{"formula": "ordered Hf0.5Zr0.5Ni2", "sg": "F-43m", "xc": "r2SCAN meta-GGA", "CIELAB lightness L*": 84, "CIELAB a*": 1, "b*": 10, "C*_ab": 10}
{"formula": "GeTaS3", "sg": "Pnma", "xc": "r2SCAN+rVV10", "CIELAB lightness L*": 59, "CIELAB a*": 0.00, "b*": 8, "C*_ab": 8}
{"formula": "AcRh2Sn", "sg": "R-3m", "xc": "r2SCAN meta-GGA", "CIELAB lightness L*": 78, "CIELAB a*": -2, "b*": 2, "C*_ab": 3}
{"formula": "VMn2Al3", "sg": "P4mm", "xc": "r2SCAN meta-GGA", "CIELAB lightness L*": 76, "CIELAB a*": 0.00, "b*": -2, "C*_ab": 2}
{"formula": "hcp Eu", "sg": "P63/mmc", "xc": "r2SCAN meta-GGA", "CIELAB lightness L*": 76, "CIELAB a*": 1, "b*": -1, "C*_ab": 1}
{"formula": "NbRhAl", "sg": "P6_3/mmc", "xc": "r2SCAN meta-GGA", "CIELAB lightness L*": 84, "CIELAB a*": 1, "b*": -1, "C*_ab": 1}
{"formula": "SrInSn4", "sg": "F-43m", "xc": "r2SCAN meta-GGA", "CIELAB lightness L*": 89, "CIELAB a*": 2, "b*": 0.00, "C*_ab": 2}
{"formula": "NbFe4Cu", "sg": "F-43m", "xc": "r2SCAN meta-GGA", "CIELAB lightness L*": 82, "CIELAB a*": -1, "b*": 8, "C*_ab": 8}
{"formula": "SrMgSn", "sg": "Pnma", "xc": "r2SCAN meta-GGA", "CIELAB lightness L*": 79, "CIELAB a*": -2, "b*": 0.00, "C*_ab": 2}
{"formula": "Ag3Zn", "sg": "I4/mmm", "xc": "r2SCAN meta-GGA", "CIELAB lightness L*": 96, "CIELAB a*": -5, "b*": 26, "C*_ab": 26}
{"formula": "La2Ir4Ge3Sb", "sg": "P-4m2", "xc": "r2SCAN meta-GGA", "CIELAB lightness L*": 74, "CIELAB a*": -2, "b*": 5, "C*_ab": 5}
{"formula": "Ba3IrZn", "sg": "P2_1/m", "xc": "r2SCAN+rVV10", "CIELAB lightness L*": 72, "CIELAB a*": 0.00, "b*": -2, "C*_ab": 2}
{"formula": "CsPt2B2", "sg": "C2/m", "xc": "r2SCAN meta-GGA", "CIELAB lightness L*": 52, "CIELAB a*": -1, "b*": -8, "C*_ab": 8}
{"formula": "Au3SnBi3", "sg": "R-3", "xc": "r2SCAN+rVV10", "CIELAB lightness L*": 86, "CIELAB a*": -1, "b*": 3, "C*_ab": 3}
{"formula": "Pt3Rh2Se10", "sg": "P-3m1", "xc": "r2SCAN+rVV10", "CIELAB lightness L*": 75, "CIELAB a*": 4, "b*": -2, "C*_ab": 4}
{"formula": "Y3Pd2Si4", "sg": "C2/m", "xc": "r2SCAN meta-GGA", "CIELAB lightness L*": 74, "CIELAB a*": 4, "b*": 14, "C*_ab": 15}
{"formula": "Cu4Zn5Ga", "sg": "C2/m", "xc": "r2SCAN meta-GGA", "CIELAB lightness L*": 88, "CIELAB a*": 0.00, "b*": 7, "C*_ab": 7}
{"formula": "C12H2AgCl2N4", "sg": "P2/c", "xc": "r2SCAN+rVV10", "CIELAB lightness L*": 38, "CIELAB a*": 5, "b*": -19, "C*_ab": 20}
{"formula": "In", "sg": "I4_1/acd", "xc": "r2SCAN meta-GGA", "CIELAB lightness L*": 95, "CIELAB a*": -1, "b*": 1, "C*_ab": 1}
{"formula": "ordered Mg0.5Zn1.5Ir", "sg": "Cmmm", "xc": "r2SCAN meta-GGA", "CIELAB lightness L*": 79, "CIELAB a*": -4, "b*": 9, "C*_ab": 10}
{"formula": "Ba2NiRhBi4", "sg": "Amm2", "xc": "r2SCAN+rVV10", "CIELAB lightness L*": 74, "CIELAB a*": 1, "b*": 6, "C*_ab": 6}
{"formula": "CaZr3N4", "sg": "P6_3/mmc", "xc": "r2SCAN meta-GGA", "CIELAB lightness L*": 75, "CIELAB a*": 28, "b*": 50, "C*_ab": 57}
{"formula": "SrCu2Si", "sg": "Cmcm", "xc": "r2SCAN meta-GGA", "CIELAB lightness L*": 76, "CIELAB a*": 4, "b*": -2, "C*_ab": 5}
{"formula": "Hf6MoAl", "sg": "I4/mmm", "xc": "r2SCAN meta-GGA", "CIELAB lightness L*": 79, "CIELAB a*": 2, "b*": 2, "C*_ab": 3}
{"formula": "Pd5AgZn6", "sg": "Cmmm", "xc": "r2SCAN meta-GGA", "CIELAB lightness L*": 81, "CIELAB a*": 4, "b*": 13, "C*_ab": 14}
{"formula": "Pd3RhTe8", "sg": "C2/m", "xc": "r2SCAN+rVV10", "CIELAB lightness L*": 87, "CIELAB a*": -1, "b*": 2, "C*_ab": 2}
{"formula": "SrPtAu", "sg": "Imma", "xc": "r2SCAN meta-GGA", "CIELAB lightness L*": 81, "CIELAB a*": 1, "b*": 6, "C*_ab": 6}
{"formula": "Ti3TaW", "sg": "C2/m", "xc": "r2SCAN meta-GGA", "CIELAB lightness L*": 77, "CIELAB a*": 1, "b*": 4, "C*_ab": 4}
{"formula": "BaPdZnGa2", "sg": "I-4m2", "xc": "r2SCAN meta-GGA", "CIELAB lightness L*": 79, "CIELAB a*": 4, "b*": 5, "C*_ab": 7}
{"formula": "HfAuAl", "sg": "P-62m", "xc": "r2SCAN meta-GGA", "CIELAB lightness L*": 77, "CIELAB a*": 2, "b*": -1, "C*_ab": 2}
{"formula": "Ca2Zn3Al6", "sg": "P-62m", "xc": "r2SCAN meta-GGA", "CIELAB lightness L*": 83, "CIELAB a*": 0.00, "b*": -4, "C*_ab": 4}
{"formula": "MnPd4Al3", "sg": "R-3m", "xc": "r2SCAN meta-GGA", "CIELAB lightness L*": 77, "CIELAB a*": 1, "b*": 14, "C*_ab": 14}